r2SCAN+rVV10 with HSE06 band edges run on α-Al (111) on an orthorhombic BaI2 (001) substrate (remark: this method failed a lab check: a barrier's change between two metals on one substrate) finished: Φ_Bn = 1.81 eV, Φ_Bp = 2.09 eV
r2SCAN+rVV10 with HSE06 band edges run on Ta2O5 (111) (B-type pentoxide type) covered by TiN (001) finished: Φ_Bn = 0.773 eV
r2SCAN+rVV10 with HSE06 band edges run on trigonal Ti6O (0001) on a cubic CdF2 (111) substrate (remark: this method failed a lab check: a barrier's change between two metals on one substrate) finished: Φ_Bn = -0.0120 eV, Φ_Bp = 5.24 eV
r2SCAN+rVV10 with HSE06 band edges run on orthorhombic ScSi (001) on a B1 LiF (100) substrate (remark: this method failed a lab check: a barrier's change between two metals on one substrate) finished: Φ_Bn = 4.71 eV, Φ_Bp = 7.14 eV
r2SCAN+rVV10 with HSE06 band edges run on tetragonal Sr2Nb5O9 (001) on a cubic CaO (100) substrate (remark: this method failed a lab check: a barrier's change between two metals on one substrate) finished: Φ_Bn = 2.34 eV, Φ_Bp = 2.97 eV
r2SCAN+rVV10 with HSE06 band edges run on Pnma TiSi(210) on P63mc ZnO(10-10) (remark: this method failed a lab check: a barrier's change between two metals on one substrate) finished: Φ_Bn = 0.0196 eV, Φ_Bp = 2.50 eV
r2SCAN+rVV10 with HSE06 band edges run on TiAl3-type NbGa3 (001) on a cubic CaO (100) substrate (remark: this method failed a lab check: a barrier's change between two metals on one substrate) finished: Φ_Bn = 2.62 eV, Φ_Bp = 2.69 eV
r2SCAN+rVV10 with HSE06 band edges run on cubic Ti2C (100) on a cubic BaZrO3 (100) substrate (remark: this method failed a lab check: a barrier's change between two metals on one substrate) finished: Φ_Bn = 0.665 eV, Φ_Bp = 4.01 eV
r2SCAN+rVV10 with HSE06 band edges run on hexagonal VB2 (10-12) on a cubic GaSb (100) substrate, lattice match 2 (remark: this method failed a lab check: a barrier's change between two metals on one substrate) finished: Φ_Bn = 0.546 eV, Φ_Bp = 0.0687 eV
r2SCAN+rVV10 with HSE06 band edges run on hexagonal ScB2 (10-11) on a monoclinic HfO2 (11-1) substrate (remark: this method failed a lab check: a barrier's change between two metals on one substrate) finished: Φ_Bn = 1.58 eV, Φ_Bp = 4.09 eV
r2SCAN+rVV10 with HSE06 band edges run on cubic FeRh (100) on a cubic CdTe (100) substrate (remark: this method failed a lab check: a barrier's change between two metals on one substrate) finished: Φ_Bn = 0.154 eV, Φ_Bp = 1.14 eV
r2SCAN+rVV10 with HSE06 band edges run on cubic LaB6 (111) on a trigonal La2O3 (0001) substrate (remark: this method failed a lab check: a barrier's change between two metals on one substrate) finished: Φ_Bn = 1.72 eV, Φ_Bp = 3.56 eV
r2SCAN+rVV10 with HSE06 band edges run on P4/mmm FeNi(100) on Pnma MoO3(100) (remark: this method failed a lab check: a barrier's change between two metals on one substrate) finished: Φ_Bn = 0.259 eV, Φ_Bp = 2.94 eV
r2SCAN with HSE06 band edges run on Ga on BP(110) (remark: this method failed a lab check: a barrier's change between two contacts on one III–V crystal; this method failed a lab check: a barrier's change between two nitrides or other such compounds on Si or Ge) finished: Φ_Bn = 1.46 eV, Φ_Bp = 0.490 eV
r2SCAN+rVV10 with HSE06 band edges run on tetragonal W2B (211) on a cubic BaSnO3 (100) substrate (remark: this method failed a lab check: a barrier's change between two metals on one substrate) finished: Φ_Bn = -0.618 eV, Φ_Bp = 3.20 eV
r2SCAN+rVV10 with HSE06 band edges run on monoclinic Pt3Si (10-1) on a monoclinic Cu2GeSe3 (010) substrate (remark: this method failed a lab check: a barrier's change between two metals on one substrate) finished: Φ_Bn = 0.00885 eV, Φ_Bp = 0.474 eV
r2SCAN with HSE06 band edges run on SiGe (100) contacted by La finished: Φ_Bn = 0.471 eV, Φ_Bp = 0.564 eV
r2SCAN with hybrid band edges run on a-HfO1.22N0.52 deposited on GaN (remark: a learned potential made the glass; this method failed a lab check: barrier for electrons) finished: CBO (barrier for electrons) = 0.974 eV
r2SCAN with HSE06 band edges run on InP (100) contacted by Cd (remark: this method failed a lab check: a barrier's change between two contacts on one III–V crystal; this method failed a lab check: a barrier's change between two nitrides or other such compounds on Si or Ge) finished: Φ_Bn = 0.703 eV, Φ_Bp = 0.633 eV
r2SCAN+rVV10 with HSE06 band edges run on monoclinic HfTe3 (001) on a cubic HgF2 (100) substrate (remark: this method failed a lab check: a barrier's change between two metals on one substrate) finished: Φ_Bn = 0.154 eV, Φ_Bp = 2.33 eV
r2SCAN+rVV10 with HSE06 band edges run on Y(0001) on CaF2(110) (fluorite structure) finished: Φ_Bn = 2.30 eV
r2SCAN+rVV10 with HSE06 band edges run on face-centered cubic Au (111) on a cubic CdF2 (111) substrate (remark: this method failed a lab check: a barrier's change between two metals on one substrate) finished: Φ_Bn = 1.18 eV, Φ_Bp = 4.05 eV
r2SCAN+rVV10 with HSE06 band edges run on hexagonal YSi2 (10-10) on a tetragonal BiOF (001) substrate (remark: this method failed a lab check: a barrier's change between two metals on one substrate) finished: Φ_Bn = 0.461 eV, Φ_Bp = 3.74 eV
r2SCAN+rVV10 with HSE06 band edges run on monolayer SnO on TiTe2 (remark: this method failed a lab check: a barrier's change between two contacts, against spectra) finished: Φ_Bn = 2.61 eV, Φ_Bp = 1.38 eV
r2SCAN+rVV10 with HSE06 band edges run on monoclinic TiO (20-1) on a B1 MgO (100) substrate (remark: this method failed a lab check: a barrier's change between two metals on one substrate) finished: Φ_Bn = 1.36 eV, Φ_Bp = 5.33 eV
r2SCAN+rVV10 with HSE06 band edges run on face-centered cubic Au (100) on a rhombohedral CuGaO2 (01-12) substrate (remark: this method failed a lab check: a barrier's change between two metals on one substrate) finished: Φ_Bn = 1.14 eV, Φ_Bp = 1.30 eV
r2SCAN+rVV10 with HSE06 band edges run on cubic TiN (100) on a tetragonal Ba2SnO4 (001) substrate (remark: this method failed a lab check: a barrier's change between two metals on one substrate) finished: Φ_Bn = 0.00446 eV, Φ_Bp = 4.42 eV
r2SCAN+rVV10 with HSE06 band edges run on CaF2-type NiSi2 (110) on a triclinic In4Sn3O12 (100) substrate (remark: this method failed a lab check: a barrier's change between two metals on one substrate) finished: Φ_Bn = -0.564 eV, Φ_Bp = 3.34 eV
r2SCAN+rVV10 with HSE06 band edges run on full-Heusler Co2FeAl (111) on an orthorhombic BeSiN2 (010) substrate (remark: this method failed a lab check: a barrier's change between two metals on one substrate) finished: Φ_Bn = 3.55 eV, Φ_Bp = 2.95 eV
r2SCAN+rVV10 with HSE06 band edges run on hexagonal Ru (10-10) on an orthorhombic Sr3Sn2O7 (100) substrate (remark: this method failed a lab check: a barrier's change between two metals on one substrate) finished: Φ_Bn = 0.282 eV, Φ_Bp = 3.85 eV
r2SCAN+rVV10 with HSE06 band edges run on monoclinic TiO (001) on a hexagonal AlN (10-10) substrate (remark: this method failed a lab check: a barrier's change between two metals on one substrate) finished: Φ_Bn = 2.10 eV, Φ_Bp = 3.55 eV
r2SCAN+rVV10 with HSE06 band edges run on body-centered cubic V (110) on a hexagonal GaN (11-20) substrate, lattice match 2 (remark: this method failed a lab check: a barrier's change between two metals on one substrate) finished: Φ_Bn = 0.711 eV, Φ_Bp = 2.49 eV